DFT results

compound & space group & system & method & remark & result \\
\hline
MgV2O2F6 & P1 & - & r²SCAN+U & - & phonon free energy Fph(50 K) 64 meV per atom; phonon free energy Fph(100 K) 62 meV per atom; phonon free energy Fph(200 K) 52 meV per atom; phonon free energy Fph(298 K) 35 meV per atom; phonon free energy Fph(600 K) -55 meV per atom; phonon free energy Fph(1000 K) -230 meV per atom \\
rock-salt DyAs & - & - & DFT-HSE06 & - & intrinsic thermopower at 300 K with a scattering rate proportional to the density of states -5 μV K⁻¹; intrinsic thermopower at 600 K with a scattering rate proportional to the density of states -8 μV K⁻¹; intrinsic thermopower at 900 K with a scattering rate proportional to the density of states -9 μV K⁻¹ \\
O8 Pt3 Sr2 & C2/m & - & DFT-r2SCAN & without LO-TO splitting & ω_max(Γ) 652 1/cm \\
LiScSiO4 & Pnma & holes & HSE06 with spin–orbit coupling & - & Seebeck coefficient S at T = 900 K and doping concentration 1e+18 cm⁻³ 823 μV K⁻¹; Seebeck coefficient S at T = 900 K and doping concentration 1e+19 cm⁻³ 624 μV K⁻¹; Seebeck coefficient S at T = 900 K and doping concentration 1e+20 cm⁻³ 426 μV K⁻¹; Seebeck coefficient S at T = 900 K and doping concentration 1e+21 cm⁻³ 225 μV K⁻¹ \\
W2Se3S & P-6m2 & electrons & r²SCAN with spin–orbit coupling & The undoped crystal's own electrons and holes change the coefficient by 10 μV/K or more up to 10¹⁸ per cm³ at 600 K and up to 10¹⁹ at 900 K, and the second set's often at heavier doping and lower temperature too. Those values hang on the gap, and on giving electrons and holes the same relaxation time. r2SCAN usually makes a gap too narrow. HSE06 gives these bands a gap of 0.77 eV & Seebeck coefficient S at T = 600 K and doping concentration 1e+18 cm⁻³ -420 μV K⁻¹; Seebeck coefficient S at T = 600 K and doping concentration 1e+19 cm⁻³ -305 μV K⁻¹; Seebeck coefficient S at T = 600 K and doping concentration 1e+20 cm⁻³ -115 μV K⁻¹ \\
Sr2MoO5 & C2/m & - & DFT-r2SCAN & - & Fröhlich α (electrons) 9.87; Fröhlich α (holes) 9.40; effective LO phonon energy ħω_LO 37 meV \\
CdAsP & I212121 & electrons & HSE06 with spin–orbit coupling & - & maximum PF/τ at 300 K with a Seebeck coefficient of at least 100 μV/K in magnitude 4.7 ×10¹⁰ W/(m K² s) \\
tetragonal ZrOS & P4/nmm & - & DFT-r2SCAN & - & isochoric specific heat capacity (298 K) 0.437 J g⁻¹ K⁻¹ \\
BaZnOS & Cmcm & at 600 K & DFT-r2SCAN & - & frequency at which the normalised accumulated lattice thermal conductivity for 100 nm crystallites reaches 50% 57 1/cm; frequency at which the normalised accumulated lattice thermal conductivity for 100 nm crystallites reaches 90% 222 1/cm \\
Ba1 Ge1 O6 Pt1 & P312 & - & DFT-r2SCAN & may be too low, without LO-TO splitting & largest phonon frequency in the Brillouin zone 686 1/cm \\
Sr2B2O5 & P21/c & at 600 K & DFT-r2SCAN & - & cutoff frequency for 50% of the phonon heat transport 45 1/cm; cutoff frequency for 90% of the phonon heat transport 138 1/cm \\
Ba1 Cu2 S3 Se1 Sn1 & P1 & - & r²SCAN+rVV10 and r²SCAN & - & maximum longitudinal piezoelectric coefficient e33* 0.35 C/m2; longitudinal piezoelectric d constant maximised over direction 7.8 pC/N; max. piezo charge constant d (shear mode) 17.1 pC/N; magnitude of the piezoelectric charge constant under hydrostatic pressure 1.7 pC/N; maximum longitudinal piezoelectric voltage coefficient g33* 83.7 mV m/N; maximum piezoelectric coupling k² for the thickness mode 1.4 % \\
Na2S2O6·2H2O & Pnma & - & DFT-r2SCAN & - & isochoric specific heat capacity (298 K) 1.01 J g⁻¹ K⁻¹ \\
Cu1 O6 Y3 & P-1 & - & DFT-r2SCAN & - & position of the strongest infrared absorption band 337 1/cm; integrated molar absorption coefficient of the strongest IR band 1589 km/mol; total integrated IR intensity 7587 km/mol; wavenumber of the highest-lying longitudinal polar phonon 674 1/cm \\
P1 Pr1 S4 & I41/acd & for T = 300 K & DFT-r2SCAN & - & frequency at which the normalised accumulated lattice thermal conductivity for 100 nm crystallites reaches 50% 36 1/cm; frequency at which the normalised accumulated lattice thermal conductivity for 100 nm crystallites reaches 90% 78 1/cm \\
chalcopyrite LiGaTe2 & - & valence-band holes & r²SCAN with spin–orbit coupling & - & Seebeck coefficient S at T = 300 K and doping concentration 1e+18 cm⁻³ 405 μV K⁻¹; Seebeck coefficient S at T = 300 K and doping concentration 1e+19 cm⁻³ 223 μV K⁻¹; Seebeck coefficient S at T = 300 K and doping concentration 1e+20 cm⁻³ 110 μV K⁻¹; Seebeck coefficient S at T = 300 K and doping concentration 1e+21 cm⁻³ 41 μV K⁻¹ \\
Mn1 P1 S4 & C2/m & for T = 600 K & r²SCAN+rVV10 & - & median group velocity of heat-carrying phonons along the direction of lowest thermal conductivity 1.7 km/s; median τph (heat carriers, lowest-κ direction) 31 ps \\
Hg2 Si1 Te4 & I-4 & for T = 300 K & r²SCAN+rVV10 & - & phononic part of the thermal conductivity for heat flow along the crystallographic a axis 1.3 W/mK; lattice thermal conductivity along the b axis 1.3 W/mK; c-axis phonon thermal conductivity kph 0.88 W/mK \\
Ca3 O6 Te1 & R-3 & for T = 300 K & DFT-r2SCAN & - & cutoff frequency for 50% of the phonon heat transport 66 1/cm; cutoff frequency for 90% of the phonon heat transport 139 1/cm \\
La1 O6 Ru1 Sr1 Zn1 & Pc & - & DFT-r2SCAN & - & mean force-constant self-term for Sr 118 N/m; mean force-constant self-term for La 158 N/m; mean force-constant self-term for Zn 134 N/m; mean force-constant self-term for Ru 551 N/m; mean force-constant self-term for O 168 N/m \\
Ba4Mg(CN2)4F2 & P21/c & holes & HSE06 with spin–orbit coupling & - & Seebeck coefficient S at T = 600 K and doping concentration 1e+18 cm⁻³ 701 μV K⁻¹; Seebeck coefficient S at T = 600 K and doping concentration 1e+19 cm⁻³ 503 μV K⁻¹; Seebeck coefficient S at T = 600 K and doping concentration 1e+20 cm⁻³ 307 μV K⁻¹; Seebeck coefficient S at T = 600 K and doping concentration 1e+21 cm⁻³ 118 μV K⁻¹ \\
B1 O7 P1 Zn3 & Cm & electrons as charge carriers & HSE06 with spin–orbit coupling & - & Seebeck coefficient S at T = 900 K and doping concentration 1e+18 cm⁻³ -533 μV K⁻¹; Seebeck coefficient S at T = 900 K and doping concentration 1e+19 cm⁻³ -337 μV K⁻¹; Seebeck coefficient S at T = 900 K and doping concentration 1e+20 cm⁻³ -155 μV K⁻¹ \\
Al2 S14 Si1 Y6 & P3 & for T = 300 K & DFT-r2SCAN & - & median mean free path of heat-carrying phonons 38 nm; median vg of heat-carrying phonons 3.0 km/s; τ_median of heat-conducting phonons 12 ps \\
Mg1 Sb2 Te4 & R-3m & electrons as charge carriers & r²SCAN with spin–orbit coupling & The undoped crystal's own electrons and holes change the coefficient by 10 μV/K or more up to 10¹⁸ per cm³ at 600 K and up to 10¹⁹ at 900 K, and the second set's often at heavier doping and lower temperature too. Those values hang on the gap, and on giving electrons and holes the same relaxation time. r2SCAN usually makes a gap too narrow. HSE06 gives these bands a gap of 0.48 eV & Seebeck coefficient S at T = 300 K and doping concentration 1e+18 cm⁻³ -300 μV K⁻¹; Seebeck coefficient S at T = 300 K and doping concentration 1e+19 cm⁻³ -140 μV K⁻¹; Seebeck coefficient S at T = 300 K and doping concentration 1e+20 cm⁻³ -100 μV K⁻¹; Seebeck coefficient S at T = 300 K and doping concentration 1e+21 cm⁻³ -62 μV K⁻¹ \\